formula  system  theory  remark  result
clean TiN(100)  reaction SiMe3(NEt2) → SiMe3* + NEt2* (SiMe3(NEt2) = (diethylamino)trimethylsilane), simulation cell cross-section 1.16 nm²  r²SCAN+rVV10  -  dTS(Si–N) of the bond cleaved in the reaction 1.99 Å; lower bound on ν_imag of the transition state 127 cm⁻¹
gas-phase reaction SiH2(CH3)2 → SiHCH3 + CH4  -  PBE0-D3(BJ)  the same calculation in ωB97M-V missed its lab check on main-group barriers  transition-state enthalpy relative to reactants at 298 K, one step 297.2 kJ/mol; activation entropy at 298 K and 1 bar (one step) 17 J/(mol K)
dissociative attachment process e + RuHCl → H⁻ + RuCl in the gas phase  -  r²SCAN-D4//ωB97X-D3(BJ)  not checked against measurements; a ground state's spin is unsure  0 K thermochemical limit for the reaction 1.90 eV
wurtzite-type GaN with lanthanum substituted on 25% of the cation sites  single-domain, fully relaxed Ga36La12N48 supercell, one special quasi-random structure  r²SCAN+rVV10  not checked against measurements  elastic stiffness constant C11 221 GPa; elastic stiffness constant C12 113 GPa; elastic stiffness constant C13 101 GPa; elastic stiffness constant C33 246 GPa; elastic stiffness constant C44 53 GPa